Relaxed structures from a DFT study of the etch step (*O)2SiF2 + H2O(g) → (*O)SiF2(OH) + *OH (H2O breaking the Si-O back bond; once the site has reacted with 2 HF) on bare α-quartz SiO2(0001), closed by siloxane bridges

They can include metastable forms and reference structures, such as a clean host or a free molecule. Learned potentials proposed many of the starting structures, and made any amorphous part.

A slab (F2H18O78Si35), relaxed in r2SCAN+rVV10 with the first 56 atoms held:
133
Lattice="12.8783 0 0 -6.4392 11.153 0 0 0 25" pbc="T T F"
O 4.898 0.035 6
H 0.004 0.703 6.009
O 0.299 1.628 6
H 8.283 2.296 6.009
O 8.578 3.221 6
H 3.683 3.89 6.009
O 3.978 4.815 6
H -0.916 5.483 6.009
O -0.621 6.408 6
H 7.363 7.076 6.009
O 7.658 8.001 6
H 2.764 8.669 6.009
O 3.058 9.595 6
H -1.836 10.263 6.009
H 6.634 0.006 6.192
H 2.035 1.599 6.192
H 10.314 3.192 6.192
H 5.714 4.786 6.192
H 1.115 6.379 6.192
H -3.484 7.972 6.192
H 4.794 9.565 6.192
O 7.541 0.274 6.441
O 2.942 1.867 6.441
O -1.658 3.46 6.441
O 6.621 5.053 6.441
O 2.022 6.647 6.441
O -2.578 8.24 6.441
O 5.701 9.833 6.441
Si 4.106 0.968 7.098
Si -0.493 2.562 7.098
Si 7.786 4.155 7.098
Si 3.187 5.748 7.098
Si -1.413 7.341 7.098
Si 6.866 8.935 7.098
Si 2.267 10.528 7.098
O 9.677 0.513 7.697
O 5.077 2.107 7.697
O 0.478 3.7 7.697
O 8.757 5.293 7.697
O 4.157 6.887 7.697
O -0.442 8.48 7.697
O -5.042 10.073 7.697
O -0.869 1.538 8.291
O 7.41 3.131 8.291
O 2.81 4.724 8.291
O -1.789 6.317 8.291
O 6.49 7.911 8.291
O 1.891 9.504 8.291
O -2.709 11.097 8.291
Si 10.744 0.739 8.89
Si 6.144 2.333 8.89
Si 1.545 3.926 8.89
Si -3.054 5.519 8.89
Si 5.225 7.113 8.89
Si 0.625 8.706 8.89
Si -3.974 10.299 8.89
O 10.187 4.058 9.424
O 1.091 7.272 9.442
O 6.543 0.882 9.461
O 1.904 2.482 9.522
O 5.646 5.673 9.477
O -3.561 8.854 9.457
O 4.729 10.459 9.483
O 10.095 1.569 10.115
O 5.528 3.165 10.116
O 0.975 4.79 10.117
O -3.623 6.361 10.137
O 4.632 7.955 10.124
O 0.041 9.541 10.134
O -4.568 11.135 10.141
Si 10.293 3.069 10.679
Si 5.577 4.656 10.721
Si 0.98 6.286 10.706
Si -3.624 7.86 10.721
Si 4.644 9.445 10.732
Si 0.047 11.04 10.723
Si 1.89 1.462 10.766
H -0.477 2.547 11.333
O -1.116 3.292 11.292
O -0.356 6.459 11.601
O 7.746 0.253 11.669
O 3.125 1.801 11.737
O 4.289 4.78 11.694
O 6.867 4.908 11.663
O 2.214 6.575 11.71
O 7.947 7.97 11.672
O -2.38 8.222 11.685
O 3.342 9.54 11.691
O 5.898 9.776 11.698
O -1.25 11.136 11.694
O 0.586 1.552 11.776
O 9.251 3.377 11.865
H -0.664 4.06 12.594
Si -0.394 6.117 13.205
Si 7.904 0.327 13.284
Si 4.273 4.599 13.316
Si 7.031 5.017 13.277
Si 2.327 6.633 13.33
Si 7.929 7.766 13.293
Si -2.225 8.247 13.3
Si 3.298 9.37 13.316
Si 6.043 9.819 13.316
Si -1.26 10.966 13.318
Si 0.553 1.388 13.433
Si 3.29 1.878 13.354
Si 9.039 3.03 13.435
O -0.272 4.531 13.373
O 8.047 6.204 13.642
O 8.997 1.436 13.655
O 4.326 3.04 13.714
O 3.324 7.822 13.736
O -1.193 9.404 13.714
O -5.776 10.96 13.714
O -1.725 6.798 13.816
O 3.834 0.465 13.894
O 6.452 0.596 13.93
O 7.614 3.64 13.854
O 2.938 5.256 13.894
O 5.585 5.305 13.927
O 0.856 6.837 13.944
O 6.572 8.398 13.856
O -3.677 8.515 13.948
O 1.96 10.058 13.852
O 1.845 2.14 14.018
O 4.593 10.096 13.955
O -0.789 1.94 14.07
O 10.187 3.642 14.376
Si -1.524 2.871 15.172
H -2.743 5.886 15.583
F -0.537 3.792 15.955
F 10.722 1.904 16.235
O -3.016 5.55 16.443
H -2.555 6.106 17.076

A slab (F2H18O78Si35), relaxed in r2SCAN+rVV10 with the first 56 atoms held:
133
Lattice="12.8783 0 0 -6.4392 11.153 0 0 0 25" pbc="T T F"
O 4.898 0.035 6
H 0.004 0.703 6.009
O 0.299 1.628 6
H 8.283 2.296 6.009
O 8.578 3.221 6
H 3.683 3.89 6.009
O 3.978 4.815 6
H -0.916 5.483 6.009
O -0.621 6.408 6
H 7.363 7.076 6.009
O 7.658 8.001 6
H 2.764 8.669 6.009
O 3.058 9.595 6
H -1.836 10.263 6.009
H 6.634 0.006 6.192
H 2.035 1.599 6.192
H 10.314 3.192 6.192
H 5.714 4.786 6.192
H 1.115 6.379 6.192
H -3.484 7.972 6.192
H 4.794 9.565 6.192
O 7.541 0.274 6.441
O 2.942 1.867 6.441
O -1.658 3.46 6.441
O 6.621 5.053 6.441
O 2.022 6.647 6.441
O -2.578 8.24 6.441
O 5.701 9.833 6.441
Si 4.106 0.968 7.098
Si -0.493 2.562 7.098
Si 7.786 4.155 7.098
Si 3.187 5.748 7.098
Si -1.413 7.341 7.098
Si 6.866 8.935 7.098
Si 2.267 10.528 7.098
O 9.677 0.513 7.697
O 5.077 2.107 7.697
O 0.478 3.7 7.697
O 8.757 5.293 7.697
O 4.157 6.887 7.697
O -0.442 8.48 7.697
O -5.042 10.073 7.697
O -0.869 1.538 8.291
O 7.41 3.131 8.291
O 2.81 4.724 8.291
O -1.789 6.317 8.291
O 6.49 7.911 8.291
O 1.891 9.504 8.291
O -2.709 11.097 8.291
Si 10.744 0.739 8.89
Si 6.144 2.333 8.89
Si 1.545 3.926 8.89
Si -3.054 5.519 8.89
Si 5.225 7.113 8.89
Si 0.625 8.706 8.89
Si -3.974 10.299 8.89
O 10.199 4.054 9.426
O 1.031 7.25 9.448
O 6.545 0.884 9.467
O 1.923 2.484 9.484
O 5.626 5.668 9.474
O -3.565 8.853 9.468
O 4.707 10.44 9.45
O 10.186 1.593 10.148
O 5.516 3.162 10.112
O 0.925 4.764 10.13
O -3.623 6.358 10.137
O 4.591 7.943 10.111
O -4.576 11.131 10.124
O 0.076 9.551 10.151
Si 1.84 1.464 10.731
Si 10.331 3.103 10.722
Si 5.543 4.651 10.718
Si 0.949 6.282 10.723
Si -3.635 7.855 10.73
Si 4.608 9.438 10.703
Si 0.044 11.056 10.743
H -0.435 3.862 10.925
O -1.17 3.512 11.451
O 0.509 1.546 11.647
O 7.719 0.317 11.708
O 3.068 1.817 11.714
O 4.246 4.76 11.686
O 6.826 4.928 11.658
O -0.37 6.354 11.654
O 2.201 6.598 11.685
O 7.93 7.939 11.678
O -2.394 8.211 11.704
O 3.302 9.579 11.654
O 5.868 9.728 11.666
O -1.269 11.141 11.695
O 9.241 3.296 11.892
H -0.77 3.977 13.225
Si 7.854 0.366 13.328
Si 0.415 1.378 13.267
Si 3.156 1.889 13.335
Si 4.201 4.597 13.312
Si 6.965 5.002 13.274
Si -0.399 6.151 13.283
Si 2.321 6.694 13.307
Si 7.889 7.74 13.299
Si -2.266 8.259 13.325
Si 3.269 9.419 13.278
Si 6.024 9.805 13.276
Si -1.329 10.999 13.324
Si 8.987 3.043 13.467
O -5.82 10.967 13.647
O 4.18 3.051 13.742
O -0.2 4.609 13.699
O 7.979 6.18 13.668
O 3.341 7.869 13.688
O -1.263 9.442 13.736
O 8.958 1.453 13.767
O -1.01 1.888 13.807
O 7.508 3.591 13.807
O -1.739 6.826 13.846
O 6.528 8.39 13.847
O 1.934 10.083 13.849
O 3.747 0.49 13.872
O 1.674 2.157 13.922
O 2.887 5.308 13.881
O 5.52 5.285 13.926
O 0.857 6.956 13.916
O 4.571 10.151 13.909
O 6.389 0.612 13.954
O -3.728 8.5 13.956
H 11.292 1.244 14.235
O 10.029 3.815 14.405
H -0.463 4.279 15.533
Si 10.284 4.069 15.988
O -1.042 4.251 16.311
F 9.443 5.315 16.443
F 9.696 2.835 16.773

A slab (F2H18O78Si35), relaxed in r2SCAN+rVV10 with the first 56 atoms held:
133
Lattice="12.8783 0 0 -6.4392 11.153 0 0 0 25" pbc="T T F"
O 4.898 0.035 6
H 0.004 0.703 6.009
O 0.299 1.628 6
H 8.283 2.296 6.009
O 8.578 3.221 6
H 3.683 3.89 6.009
O 3.978 4.815 6
H -0.916 5.483 6.009
O -0.621 6.408 6
H 7.363 7.076 6.009
O 7.658 8.001 6
H 2.764 8.669 6.009
O 3.058 9.595 6
H -1.836 10.263 6.009
H 6.634 0.006 6.192
H 2.035 1.599 6.192
H 10.314 3.192 6.192
H 5.714 4.786 6.192
H 1.115 6.379 6.192
H -3.484 7.972 6.192
H 4.794 9.565 6.192
O 7.541 0.274 6.441
O 2.942 1.867 6.441
O -1.658 3.46 6.441
O 6.621 5.053 6.441
O 2.022 6.647 6.441
O -2.578 8.24 6.441
O 5.701 9.833 6.441
Si 4.106 0.968 7.098
Si -0.493 2.562 7.098
Si 7.786 4.155 7.098
Si 3.187 5.748 7.098
Si -1.413 7.341 7.098
Si 6.866 8.935 7.098
Si 2.267 10.528 7.098
O 9.677 0.513 7.697
O 5.077 2.107 7.697
O 0.478 3.7 7.697
O 8.757 5.293 7.697
O 4.157 6.887 7.697
O -0.442 8.48 7.697
O -5.042 10.073 7.697
O -0.869 1.538 8.291
O 7.41 3.131 8.291
O 2.81 4.724 8.291
O -1.789 6.317 8.291
O 6.49 7.911 8.291
O 1.891 9.504 8.291
O -2.709 11.097 8.291
Si 10.744 0.739 8.89
Si 6.144 2.333 8.89
Si 1.545 3.926 8.89
Si -3.054 5.519 8.89
Si 5.225 7.113 8.89
Si 0.625 8.706 8.89
Si -3.974 10.299 8.89
O 1.088 7.271 9.44
O -3.562 8.849 9.444
O 6.542 0.884 9.467
O 1.912 2.475 9.503
O 10.129 4.06 9.461
O 5.648 5.672 9.473
O 4.711 10.452 9.484
O 10.1 1.569 10.126
O 5.523 3.163 10.115
O 1.008 4.796 10.123
O -3.621 6.368 10.135
O 4.63 7.95 10.127
O 0.068 9.548 10.146
O -4.552 11.124 10.145
Si 1.907 1.458 10.748
Si 10.35 3.061 10.694
Si 5.576 4.654 10.714
Si 0.978 6.29 10.706
Si -3.633 7.866 10.711
Si 4.618 9.441 10.735
Si 0.058 11.05 10.737
O -0.994 3.299 11.11
H -0.417 2.515 11.267
O 6.88 4.901 11.644
O -0.37 6.452 11.587
O 7.741 0.309 11.692
O 0.598 1.515 11.737
O 3.134 1.812 11.722
O 4.293 4.782 11.692
O 2.198 6.583 11.723
O 7.923 7.962 11.652
O -2.403 8.246 11.686
O 3.309 9.516 11.689
O 5.863 9.786 11.708
O -1.246 11.123 11.701
O 9.453 3.366 11.999
H -0.647 4.074 12.429
Si -0.446 6.091 13.187
Si 7.881 0.352 13.313
Si 3.259 1.875 13.344
O -0.387 4.491 13.298
Si 4.262 4.588 13.313
Si 7.025 4.998 13.256
Si 2.291 6.616 13.345
Si 7.893 7.78 13.268
Si -2.252 8.248 13.302
Si 3.247 9.36 13.316
Si 5.992 9.829 13.327
Si -1.283 10.963 13.326
Si 0.501 1.398 13.397
Si 9.086 3.021 13.541
O 8.98 1.432 13.748
O 4.3 3.031 13.718
O 8.013 6.212 13.653
O -1.224 9.402 13.733
O -5.849 10.979 13.74
O 7.614 3.625 13.823
O -1.773 6.783 13.785
O 3.261 7.82 13.766
O 6.54 8.402 13.844
O 1.91 10.057 13.84
O 3.798 0.458 13.88
O 6.419 0.602 13.948
O -0.889 1.964 13.921
O 2.929 5.245 13.893
O 5.584 5.283 13.919
O -3.712 8.506 13.943
O 1.803 2.146 13.982
O 0.81 6.767 13.952
O 4.539 10.078 13.963
H -0.924 2.925 14.074
O 10.085 3.705 14.591
H 8.886 6.085 15.477
Si 10.241 4.428 16.03
F -1.14 4.911 16.103
O 9.194 5.616 16.26
F 10.053 3.377 17.176

A slab (F2H18O78Si35), relaxed in r2SCAN+rVV10 with the first 56 atoms held:
133
Lattice="12.8783 0 0 -6.4392 11.153 0 0 0 25" pbc="T T F"
O 4.898 0.035 6
H 0.004 0.703 6.009
O 0.299 1.628 6
H 8.283 2.296 6.009
O 8.578 3.221 6
H 3.683 3.89 6.009
O 3.978 4.815 6
H -0.916 5.483 6.009
O -0.621 6.408 6
H 7.363 7.076 6.009
O 7.658 8.001 6
H 2.764 8.669 6.009
O 3.058 9.595 6
H -1.836 10.263 6.009
H 6.634 0.006 6.192
H 2.035 1.599 6.192
H 10.314 3.192 6.192
H 5.714 4.786 6.192
H 1.115 6.379 6.192
H -3.484 7.972 6.192
H 4.794 9.565 6.192
O 7.541 0.274 6.441
O 2.942 1.867 6.441
O -1.658 3.46 6.441
O 6.621 5.053 6.441
O 2.022 6.647 6.441
O -2.578 8.24 6.441
O 5.701 9.833 6.441
Si 4.106 0.968 7.098
Si -0.493 2.562 7.098
Si 7.786 4.155 7.098
Si 3.187 5.748 7.098
Si -1.413 7.341 7.098
Si 6.866 8.935 7.098
Si 2.267 10.528 7.098
O 9.677 0.513 7.697
O 5.077 2.107 7.697
O 0.478 3.7 7.697
O 8.757 5.293 7.697
O 4.157 6.887 7.697
O -0.442 8.48 7.697
O -5.042 10.073 7.697
O -0.869 1.538 8.291
O 7.41 3.131 8.291
O 2.81 4.724 8.291
O -1.789 6.317 8.291
O 6.49 7.911 8.291
O 1.891 9.504 8.291
O -2.709 11.097 8.291
Si 10.744 0.739 8.89
Si 6.144 2.333 8.89
Si 1.545 3.926 8.89
Si -3.054 5.519 8.89
Si 5.225 7.113 8.89
Si 0.625 8.706 8.89
Si -3.974 10.299 8.89
O 10.171 4.058 9.442
O 1.064 7.261 9.439
O 6.542 0.884 9.468
O 1.922 2.474 9.489
O 5.63 5.671 9.481
O -3.572 8.852 9.463
O 4.723 10.45 9.465
O 10.143 1.58 10.139
O 5.514 3.162 10.112
O 0.99 4.777 10.129
O -3.618 6.363 10.137
O 4.598 7.948 10.112
O 0.061 9.548 10.145
O -4.558 11.129 10.141
Si 1.89 1.464 10.736
Si 10.318 3.086 10.712
Si 5.55 4.651 10.721
Si 0.969 6.278 10.705
Si -3.63 7.858 10.728
Si 4.621 9.438 10.71
Si 0.043 11.049 10.737
H -0.442 2.661 11.311
O -1.108 3.378 11.338
O -0.367 6.42 11.607
O 7.73 0.293 11.693
O 0.555 1.538 11.693
O 3.095 1.819 11.738
O 4.259 4.759 11.697
O 6.838 4.916 11.658
O 2.206 6.603 11.695
O 7.936 7.932 11.68
O -2.396 8.239 11.698
O 3.323 9.574 11.672
O 5.887 9.728 11.67
O -1.261 11.141 11.7
O 9.283 3.373 11.913
H -0.693 4.024 12.839
Si -0.398 6.149 13.221
Si 7.878 0.359 13.309
Si 0.47 1.327 13.335
Si 4.222 4.603 13.323
Si 6.988 4.989 13.273
Si 2.318 6.681 13.313
Si 7.91 7.721 13.299
Si -2.253 8.254 13.318
Si 3.285 9.406 13.295
Si 6.043 9.772 13.281
Si -1.301 10.987 13.328
Si 3.2 1.886 13.361
Si 9.02 3.047 13.478
O -0.216 4.575 13.5
O 8.99 1.447 13.713
O 8.011 6.161 13.665
O 3.333 7.859 13.709
O -1.243 9.43 13.738
O -5.768 10.912 13.657
O -0.968 1.828 13.832
O 4.211 3.055 13.76
O 7.535 3.583 13.811
O -1.735 6.81 13.812
O 6.538 8.353 13.845
O 3.783 0.484 13.89
O 6.418 0.607 13.947
O 2.904 5.301 13.892
O 5.547 5.285 13.93
O 0.849 6.914 13.921
O 1.956 10.086 13.856
O 4.599 10.127 13.923
O 1.718 2.126 13.967
O -3.715 8.49 13.959
H 11.334 1.191 14.277
O 10.048 3.757 14.475
H -0.274 4.144 15.294
Si 10.62 3.577 15.982
O -0.755 4.088 16.136
F 10.476 2.043 16.351
F 9.691 4.347 16.984

A slab (F2H18O78Si35), relaxed in r2SCAN+rVV10 with the first 56 atoms held:
133
Lattice="12.8783 0 0 -6.4392 11.153 0 0 0 25" pbc="T T F"
O 4.898 0.035 6
H 0.004 0.703 6.009
O 0.299 1.628 6
H 8.283 2.296 6.009
O 8.578 3.222 6
H 3.683 3.89 6.009
O 3.978 4.815 6
H -0.916 5.483 6.009
O -0.621 6.408 6
H 7.363 7.076 6.009
O 7.658 8.001 6
H 2.764 8.669 6.009
O 3.058 9.595 6
H -1.836 10.263 6.009
H 6.634 0.006 6.192
H 2.035 1.599 6.192
H 10.314 3.192 6.192
H 5.714 4.786 6.192
H 1.115 6.379 6.192
H -3.484 7.972 6.192
H 4.794 9.565 6.192
O 7.541 0.274 6.441
O 2.942 1.867 6.441
O -1.658 3.46 6.441
O 6.621 5.054 6.441
O 2.022 6.647 6.441
O -2.578 8.24 6.441
O 5.701 9.833 6.441
Si 4.106 0.968 7.098
Si -0.493 2.562 7.098
Si 7.786 4.155 7.098
Si 3.186 5.748 7.098
Si -1.413 7.342 7.098
Si 6.866 8.935 7.098
Si 2.267 10.528 7.098
O 9.677 0.514 7.697
O 5.077 2.107 7.697
O 0.478 3.7 7.697
O 8.757 5.293 7.697
O 4.157 6.887 7.697
O -0.442 8.48 7.697
O -5.042 10.073 7.697
O -0.869 1.538 8.291
O 7.41 3.131 8.291
O 2.81 4.724 8.291
O -1.789 6.317 8.291
O 6.49 7.911 8.291
O 1.891 9.504 8.291
O -2.709 11.097 8.291
Si 10.744 0.739 8.89
Si 6.144 2.333 8.89
Si 1.545 3.926 8.89
Si -3.054 5.519 8.89
Si 5.224 7.113 8.89
Si 0.625 8.706 8.89
Si -3.974 10.299 8.89
O 10.189 4.056 9.439
O 6.549 0.885 9.467
O 1.927 2.48 9.474
O 5.625 5.666 9.469
O 1.018 7.249 9.46
O -3.567 8.849 9.457
O 4.697 10.438 9.455
O 5.516 3.161 10.114
O 0.93 4.763 10.132
O -3.627 6.358 10.135
O 4.6 7.944 10.117
O -4.568 11.126 10.128
O 10.191 1.597 10.151
O 0.076 9.554 10.15
Si 1.844 1.463 10.72
Si 10.344 3.104 10.734
Si 5.544 4.653 10.715
Si 0.941 6.278 10.734
Si -3.64 7.857 10.722
Si 4.603 9.439 10.712
Si 0.045 11.058 10.742
H -0.426 3.881 10.895
O -1.145 3.521 11.434
O 0.505 1.538 11.624
O 7.716 0.319 11.713
O 3.064 1.826 11.709
O 4.246 4.764 11.682
O 6.828 4.934 11.652
O -0.373 6.322 11.673
O 2.191 6.598 11.696
O 7.923 7.945 11.666
O -2.396 8.217 11.69
O 3.294 9.562 11.662
O 5.859 9.749 11.675
O -1.274 11.147 11.687
O 9.279 3.296 11.93
Si 0.418 1.388 13.238
H -0.744 3.95 13.24
Si 7.843 0.358 13.336
Si 3.159 1.893 13.329
Si 4.201 4.599 13.307
Si 6.966 5.014 13.267
Si -0.421 6.138 13.305
Si 2.305 6.686 13.318
Si 7.881 7.758 13.289
Si -2.273 8.268 13.31
Si 3.259 9.409 13.29
Si 6.004 9.825 13.289
Si -1.336 11.001 13.315
Si 8.983 3.029 13.494
O -1.017 1.92 13.715
O 4.185 3.052 13.738
O 7.973 6.197 13.668
O 3.32 7.858 13.706
O -1.265 9.444 13.726
O -5.829 10.984 13.65
O 8.925 1.449 13.798
O 7.509 3.608 13.807
O -0.265 4.609 13.774
O -1.758 6.839 13.836
O 6.526 8.406 13.845
O 1.915 10.07 13.847
O 3.739 0.49 13.864
O 1.676 2.162 13.916
O 2.88 5.295 13.879
O 5.518 5.292 13.92
O 0.843 6.937 13.934
O -3.734 8.52 13.939
O 4.555 10.125 13.929
O 6.377 0.61 13.955
O 9.995 3.791 14.48
H -1.136 1.989 14.676
H -0.215 3.639 15.725
Si 10.507 3.948 15.997
O -0.944 3.21 16.196
F -2.299 5.468 16.369
F 9.497 3.242 16.965
